[PBEsol] NbMo (Cmmm), (010) surface, 11.5 Å film (remark: doubtful: it includes the strain energy of another functional's geometry): E_surf = 2.76 J m⁻²
[vdW-DF-C09] WVS₄ (P6̄m2) (remark: doubtful: it includes the strain energy of another functional's geometry): ΔEf = -1.11 eV per atom
[PBE] ordered Cd₀.₅Hg₀.₅S(112̄0) slab (P3m1), 8.4 Å film: E_surf = 0.23 J m⁻²
[PBEsol] Ta3Hf3Ti2Si8 (Pmm2) (remark: doubtful: it includes the strain energy of another functional's geometry): E_mix (ref. Ta₃Ti₅Si₈ and Ta₃Hf₅Si₈, both Pmm2) = 8.461 meV per atom
[rVV10] ordered In₀.₂₅Ga₀.₇₅Se (P3m1), Sn replacing In (Sn_In), 1 in 4: substitutional energy = 0.90 eV
[r2SCAN] L10 NiFe (P4/mmm), neutral B interstitial, 32-atom cell, Fe-rich (remark: doubtful: it includes the strain energy of another functional's geometry): defect formation enthalpy ΔHf = 1.15 eV
[PBE] silver thiogallate, thin film exposing the (110) face, about 8 Å thick (on the ordered crystal's own axes), with Se for the outermost S: theoretical Eg (direct) = 1.682 eV
[r2SCAN] ordered Hf₀.₅Zr₀.₅SeTe (P2/m), two-dimensional (2D) nanosheet, 2 layers: theoretical bandgap = 0.00 eV
[rev-vdW-DF2] NbWSe2Te2 (P-6m2): ΔEf = -0.47 eV per atom
[LAK] Ta3Nb3CN2 (P3) (remark: doubtful: it includes the strain energy of another functional's geometry): ΔEf = -0.89 eV per atom
[AM05] ordered Hf₁.₅Ti₀.₅CN (R3m): N(E) within ~0.4 eV of EF = 0.251 states/eV per atom
[HSE06] ordered Nb₀.₅Ta₀.₅VSe₄ (P1̄): maximum site-projected spin moment = 1.958 μ_B
[PBEsol] Ba₂ZnTeO₆ (Fm3̄m), Sb replacing Zn (Sb_Zn), 1 in 4: lattice parameter along the a axis = 8.253 Å, mean dopant-site bond length (CN = 6) = 2.143 Å, change in average atomic volume = 4.155 %
[PBE] C14 TaCo₂(101̄0) slab (P6₃/mmc), 12.4 Å film: E_surf = 2.77 J m⁻²
[PBEsol] Al4BSb3As2 (Cm): density = 4.340 g/cc, avg. NN distance rNN = 2.384 Å, lattice parameter along the a axis = 21.24 Å, length of lattice vector b = 4.069 Å, c-axis length = 5.827 Å, angle β between the conventional lattice vectors a and c = 105.6 deg
[WC] In, (001) film, about 13 Å thick, with Sn for the outermost In: N(E) within ~0.2 eV of EF = 0.353 states/eV per atom
[PBEsol] fluorite-type CoSi2 (Fm-3m), (111) surface, 12.3 Å film: avg. NN distance rNN = 2.288 Å, film thickness t from the outermost nuclear positions = 10.49 Å, shortest nearest-neighbor distance = 2.272 Å
[PBEsol] hafnium diselenide, Br replacing Se (Br_Se) in a sheet, 7.14% Br: theoretical largest eigenvalue gap in the neighborhood of the Fermi level = 0.560 eV, theoretical energy gap between occupied and unoccupied states = 0.000 eV
[PBE] ordered Mg₀.₂Cd₀.₆Hg₀.₂Te (Imm2), neutral Te-on-Cd antisite (Te_Cd) (site 2 of 3), 30-atom cell, from the pure elements: defect formation enthalpy ΔHf = 2.06 eV
[SevenNet-l3i5 (machine-learned potential)] ordered Mg₀.₅Zn₀.₅O (I4₁/amd): average volume per atom = 9.9 Å3/atom
[PBE] Co₃Al (Pm3̄m): net spin moment = 0.95 μB/atom
[r2SCAN] ordered InTe₀.₅Se₀.₂₅S₀.₂₅, two-dimensional (2D) nanosheet: electron affinity = 4.18 eV
[SevenNet-0 (machine-learned potential)] ordered MoS₀.₅Se₁.₅ (P3m1), neutral Mo interstitial (Moᵢ), 24-atom cell, from the pure elements (remark: doubtful: it includes the strain energy of another functional's geometry): defect formation enthalpy ΔHf = 2.43 eV
[PBE+D3(BJ)] zinc silicon nitride(112̄0) slab (R3m), 9.1 Å film: valence band maximum below the vacuum level = 5.33 eV